With r2SCAN meta-GGA, we obtain for a sheet of ScBCO (remark: doubtful) an E_vac − E_VBM of 4.60 eV.
With PBE+D4, we obtain for a sheet of BiSbTe₃ (ΔL/L0 = +1.5% along the in-plane direction orthogonal to a shortest lattice vector, other dimensions clamped) an E_vac − E_VBM of 5.16 eV.